crystal, symmetry, theory, remark, result
In5BiS9, "Cm, no. 8", r²SCAN+D3(BJ), doubtful, hole mass (harmonic mean over directions) 1.287 m_e
LaNi2TaO6, "R3, no. 146", PBEsol, -, hole mass (harmonic mean over directions) 2.589 m_e; shear modulus (Hill average) 54.02 GPa; Young's modulus (Hill average) 143.9 GPa; elastic constant C11 234.2 GPa; elastic constant C12 124.0 GPa
GaAl5SbAs5, "Pmm2, no. 25", r²SCAN+rVV10, doubtful, hole mass (harmonic mean over directions) 0.271 m_e
RbAgC2, P42/mmc, rMGGAC, -, hole mass (harmonic mean over directions) 2.514 m_e
Ba3GeTe4, "P4/mmm, no. 123", LDA, -, hole mass (harmonic mean over directions) 0.407 m_e; median energy of the optical transitions 2.705 eV
RbLiWO4, "P63, no. 173", r²SCAN, doubtful, hole mass (harmonic mean over directions) 4.869 m_e
CH3GeNO, "Pnma, no. 62", LDA, -, hole mass (harmonic mean over directions) 2.862 m_e
BaSeCl, "C2/m, no. 12", PBEsol, doubtful, hole mass (harmonic mean over directions) 1.339 m_e